Simulation summary

Formula & System & Method & Remark & Isotropic ¹⁷O hyperfine constant a$_{iso}$ [MHz] & ¹⁷O hyperfine principal value (smallest in magnitude) [MHz] & ¹⁷O hyperfine principal value (intermediate in magnitude) [MHz] & Principal value of A(¹⁷O) with the largest magnitude [MHz] \\
\hline
amorphous Ga-Zn mixed oxide with a molar Ga-to-Zn ratio of 1:1 & O atom (neighbours Ga at 1.90 Å (which has 4 O), Ga at 1.93 Å (4 O), Zn at 1.99 Å (3 O), Zn at 2.20 Å (4 O); 2.45 Å from the defect) at an O vacancy holding two H (charge +1; as two H on metals; the missing O was bonded to 2 Ga and 1 Zn; nearest metals Ga at 2.0 Å, Zn at 2.0 Å, Ga at 2.4 Å, Zn at 3.1 Å and Ga at 3.2 Å) & LAK on r²SCAN geometries & a learned potential made the glass; the structure isn't a minimum in HSE06; this form is never the stable one in HSE06 & -48.0 & -39.4 & -39.5 & -65.2 \\
amorphous InGaZnO4 (cooled at 270 K/ps) & O atom (neighbours Zn at 1.92 Å (which has 3 O), Zn at 1.93 Å (4 O), Zn at 1.94 Å (5 O), Zn at 2.19 Å (5 O); 3.39 Å from the defect) at an O vacancy (charge +1; the missing O was bonded to 1 In, 1 Ga and 2 Zn; nearest metals Ga at 1.6 Å, Zn at 2.1 Å, In at 2.3 Å, Zn at 2.7 Å and Ga at 3.4 Å) & HSE06 on r²SCAN geometries & not checked against measurements; a learned potential made the glass; the structure isn't a minimum in HSE06; this form is never the stable one in HSE06 & -25.5 & -16.4 & -16.6 & -43.4 \\
In-Ga-Zn oxide (amorphous, 2:3:1 metal atomic ratio) & O atom (neighbours Ga at 1.83 Å (which has 4 O), In at 1.98 Å (5 O), In at 2.13 Å (6 O); 1.99 Å from the defect) at an O vacancy (charge +1; the missing O was bonded to 1 In, 1 Ga and 2 Zn; nearest metals Zn at 1.9 Å, Zn at 1.9 Å, Ga at 2.0 Å, In at 2.4 Å and In at 3.3 Å) & r²SCAN & not checked against measurements; a learned potential made the glass; the structure isn't a minimum in HSE06; this form is never the stable one in HSE06 & -29.0 & -19.1 & -19.3 & -48.6 \\
amorphous Ga-Zn mixed oxide with a molar Ga-to-Zn ratio of 5:1 & O atom (neighbours Ga at 1.90 Å (which has 6 O), Ga at 1.93 Å (5 O), Ga at 2.10 Å (6 O), Zn at 2.13 Å (4 O); 2.58 Å from the defect) at interstitial H (charge 0; as H on metal; nearest metals Zn at 1.8 Å, Zn at 2.3 Å, Ga at 2.5 Å, Ga at 2.9 Å and Ga at 3.1 Å) & LAK on r²SCAN geometries & a learned potential made the glass; this form is never the stable one in HSE06 & -20.1 & -9.0 & -9.3 & -42.1 \\
In-Ga-Zn oxide (amorphous, 1:3:6 metal atomic ratio) & O atom (neighbours Ga at 1.86 Å (which has 4 O), Zn at 1.95 Å (4 O), Zn at 2.06 Å (4 O), Zn at 2.25 Å (5 O); 2.39 Å from the defect) at interstitial H (charge 0; as H on metal; nearest metals Zn at 1.8 Å, Ga at 2.8 Å, Zn at 2.9 Å, Zn at 3.0 Å and Zn at 3.2 Å) & LAK on r²SCAN geometries & a learned potential made the glass; the structure isn't a minimum in HSE06; this form is never the stable one in HSE06 & -23.1 & -12.3 & -12.4 & -44.7 \\
amorphous Ga-Zn mixed oxide with a molar Ga-to-Zn ratio of 1:5 & O atom (neighbours Zn at 1.92 Å (which has 3 O), Zn at 1.97 Å (4 O), Zn at 2.13 Å (4 O), Zn at 2.18 Å (5 O); 2.4 Å from the defect) at an O vacancy (charge +1; the missing O was bonded to 1 Ga and 2 Zn; nearest metals Ga at 1.8 Å, Zn at 1.8 Å, Zn at 1.8 Å, Zn at 3.1 Å and Zn at 3.4 Å) & HSE06 on r²SCAN geometries & not checked against measurements; a learned potential made the glass; this form is never the stable one in HSE06 & -47.0 & -37.1 & -37.2 & -66.5 \\
amorphous In-Ga mixed oxide with a molar In-to-Ga ratio of 1:5 & O atom (neighbours Ga at 1.87 Å (which has 3 O), Ga at 1.88 Å (5 O), Ga at 1.94 Å (5 O); 3.18 Å from the defect) at an O vacancy (charge +1; the missing O was bonded to 1 In and 3 Ga; nearest metals Ga at 1.9 Å, Ga at 2.2 Å, Ga at 2.3 Å, In at 2.5 Å and Ga at 3.4 Å) & r²SCAN & not checked against measurements; a learned potential made the glass; this form is never the stable one in HSE06 & -78.6 & -70.4 & -70.8 & -94.5 \\
In-Ga-Zn oxide (amorphous, 1:3:2 metal atomic ratio) & O atom (neighbours Ga at 1.81 Å (which has 4 O), Ga at 1.84 Å (4 O), Zn at 1.97 Å (4 O); 2.55 Å from the defect) at interstitial H (charge 0; as H on metal; nearest metals Zn at 1.7 Å, Ga at 2.8 Å, Ga at 2.8 Å, Zn at 3.0 Å and Zn at 3.1 Å) & LAK on r²SCAN geometries & a learned potential made the glass; the structure isn't a minimum in HSE06; this form is never the stable one in HSE06 & -56.8 & -48.0 & -48.1 & -74.3 \\
In-Ga-Zn oxide (amorphous, 4:1:1 metal atomic ratio) & O atom (neighbours In at 2.13 Å (which has 5 O), In at 2.22 Å (5 O), In at 2.29 Å (5 O), In at 2.32 Å (5 O); 2.49 Å from the defect) at an O vacancy (charge +1; the missing O was bonded to 2 In and 1 Ga; nearest metals In at 1.9 Å, In at 2.0 Å, Ga at 2.8 Å, In at 3.2 Å and In at 4.0 Å) & r²SCAN & not checked against measurements; a learned potential made the glass; it may ionize in a larger cell; this form is never the stable one in HSE06 & -64.6 & -58.0 & -58.2 & -77.4 \\
In-Ga-Zn oxide (amorphous, 1:2:1 metal atomic ratio) & O atom (neighbours Zn at 1.97 Å (which has 4 O), In at 2.15 Å (4 O), In at 2.23 Å (6 O), Ga at 2.28 Å (5 O); 2.28 Å from the defect) at an O vacancy (charge +1; the missing O was bonded to 1 In and 2 Zn; nearest metals Zn at 1.8 Å, In at 1.8 Å, Zn at 1.9 Å, Ga at 3.5 Å and Ga at 3.7 Å) & r²SCAN & not checked against measurements; a learned potential made the glass; this form is never the stable one in HSE06 & -87.0 & -71.0 & -72.0 & -119 \\
a-Ga$_2$O$_3$ & O atom (neighbours Ga at 1.80 Å (which has 4 O), Ga at 1.81 Å (5 O), Ga at 1.89 Å (4 O); 2.72 Å from the defect) at an O vacancy (charge +1; the missing O was bonded to 3 Ga; nearest metals Ga at 1.7 Å, Ga at 1.9 Å, Ga at 2.4 Å, Ga at 3.3 Å and Ga at 3.6 Å) & r²SCAN & not checked against measurements; a learned potential made the glass; this form is never the stable one in HSE06 & -63.9 & -56.3 & -56.3 & -79.0 \\
In-Ga-Zn oxide (amorphous, 2:1:2 metal atomic ratio) & O atom (neighbours Ga at 1.89 Å (which has 4 O), Zn at 1.97 Å (3 O), In at 2.24 Å (6 O), In at 2.50 Å (6 O); 3.17 Å from the defect) at an O vacancy (charge +1; the missing O was bonded to 2 In, 1 Ga and 1 Zn; nearest metals Zn at 1.9 Å, In at 2.2 Å, Ga at 2.4 Å, In at 2.6 Å and Zn at 3.1 Å) & HSE06 on r²SCAN geometries & not checked against measurements; a learned potential made the glass; it may ionize in a larger cell; this form is never the stable one in HSE06 & -66.8 & -61.6 & -61.9 & -77.0 \\
amorphous Ga-Zn oxide (Ga:Zn = 2:1) & O atom (neighbours Ga at 1.84 Å (which has 3 O), Ga at 1.88 Å (4 O), Zn at 1.97 Å (4 O); 2.86 Å from the defect) at an O vacancy holding one H (charge 0; as H on metal; the missing O was bonded to 3 Ga; nearest metals Ga at 1.7 Å, Ga at 1.9 Å, Ga at 2.2 Å, Zn at 3.1 Å and Ga at 3.1 Å) & LAK on r²SCAN geometries & not checked against measurements; a learned potential made the glass; this form is never the stable one in HSE06 & -65.0 & -51.9 & -52.0 & -91.2 \\
amorphous In-Zn oxide (In:Zn = 1:3) & O atom (neighbours Zn at 1.97 Å (which has 4 O), Zn at 1.99 Å (4 O), Zn at 2.00 Å (4 O), Zn at 2.06 Å (4 O); 2.39 Å from the defect) at interstitial H (charge 0; as H on metal; nearest metals Zn at 1.7 Å, Zn at 2.0 Å, Zn at 2.0 Å, Zn at 2.7 Å and Zn at 3.1 Å) & HSE06 on r²SCAN geometries & a learned potential made the glass; the structure isn't a minimum in HSE06; this form is never the stable one in HSE06 & -39.9 & -25.2 & -25.4 & -69.0 \\
In-Ga-Zn oxide (amorphous, 3:2:1 metal atomic ratio) & O atom (neighbours Ga at 1.89 Å (which has 4 O), Zn at 2.12 Å (4 O), In at 2.12 Å (5 O), In at 2.20 Å (5 O); 2.66 Å from the defect) at interstitial H (charge 0; as H on metal; nearest metals Zn at 1.7 Å, Ga at 2.5 Å, In at 2.8 Å, Ga at 2.9 Å and In at 2.9 Å) & LAK on r²SCAN geometries & a learned potential made the glass; this form is never the stable one in HSE06 & -17.2 & -9.2 & -9.3 & -32.9 \\
In-Ga-Zn oxide (amorphous, 3:1:2 metal atomic ratio) & O atom (neighbours Zn at 2.04 Å (which has 5 O), Zn at 2.08 Å (5 O), In at 2.13 Å (4 O), In at 2.18 Å (6 O); 2.88 Å from the defect) at an O vacancy (charge +1; the missing O was bonded to 3 In; nearest metals In at 2.1 Å, In at 2.3 Å, In at 3.0 Å, Zn at 3.4 Å and Zn at 3.4 Å) & LAK on r²SCAN geometries & not checked against measurements; a learned potential made the glass; it may ionize in a larger cell; this form is never the stable one in HSE06 & -43.3 & -35.3 & -35.6 & -58.8 \\
In-Ga-Zn oxide (amorphous, 1:1:2 metal atomic ratio) & O atom (neighbours Zn at 1.93 Å (which has 4 O), In at 2.09 Å (6 O), In at 2.22 Å (6 O); 3.24 Å from the defect) at an O vacancy (charge +1; the missing O was bonded to 1 In and 2 Zn; nearest metals Zn at 1.9 Å, In at 2.0 Å, Zn at 2.4 Å, Zn at 2.8 Å and In at 3.4 Å) & LAK on r²SCAN geometries & not checked against measurements; a learned potential made the glass; this form is never the stable one in HSE06 & -43.2 & -32.5 & -32.7 & -64.5 \\
amorphous In-Ga mixed oxide with a molar In-to-Ga ratio of 2:1 & O atom (neighbours Ga at 1.82 Å (which has 3 O), In at 2.12 Å (5 O), In at 2.21 Å (6 O); 3.5 Å from the defect) at an O vacancy (charge +1; the missing O was bonded to 1 In and 2 Ga; nearest metals Ga at 2.1 Å, Ga at 2.5 Å, In at 2.6 Å, In at 3.3 Å and Ga at 3.3 Å) & LAK on r²SCAN geometries & not checked against measurements; a learned potential made the glass; it may ionize in a larger cell; this form is never the stable one in HSE06 & -31.0 & -22.8 & -23.5 & -46.6 \\
amorphous In-Ga mixed oxide with a molar In-to-Ga ratio of 1:1 & O atom (neighbours Ga at 1.79 Å (which has 3 O), In at 2.08 Å (6 O), In at 2.15 Å (5 O); 2.95 Å from the defect) at an O vacancy (charge +1; the missing O was bonded to 1 In and 2 Ga; nearest metals In at 1.5 Å, Ga at 1.8 Å, Ga at 3.5 Å, Ga at 3.5 Å and In at 3.5 Å) & LAK on r²SCAN geometries & not checked against measurements; a learned potential made the glass; this form is never the stable one in HSE06 & -23.3 & -11.8 & -12.5 & -45.6 \\
amorphous Ga-Zn mixed oxide with a molar Ga-to-Zn ratio of 1:2 & O atom (neighbours Ga at 1.84 Å (which has 4 O), Zn at 1.93 Å (3 O), Zn at 2.14 Å (4 O); 2.18 Å from the defect) at an O vacancy holding one H (charge 0; as H on metal; the missing O was bonded to 1 Ga and 2 Zn; nearest metals Ga at 1.8 Å, Zn at 1.9 Å, Zn at 2.1 Å, Zn at 3.0 Å and Ga at 3.4 Å) & LAK on r²SCAN geometries & not checked against measurements; a learned potential made the glass; this form is never the stable one in HSE06 & -36.4 & -26.4 & -26.7 & -56.2 \\
amorphous In-Zn mixed oxide with a molar In-to-Zn ratio of 1:1 & O atom (neighbours Zn at 1.89 Å (which has 3 O), Zn at 1.98 Å (4 O), In at 2.11 Å (6 O); 3.25 Å from the defect) at an O vacancy (charge +1; the missing O was bonded to 1 In and 3 Zn; nearest metals In at 1.7 Å, Zn at 2.2 Å, Zn at 2.4 Å, Zn at 2.9 Å and Zn at 3.3 Å) & LAK on r²SCAN geometries & not checked against measurements; a learned potential made the glass; it may ionize in a larger cell; this form is never the stable one in HSE06 & -41.5 & -31.6 & -31.7 & -61.2 \\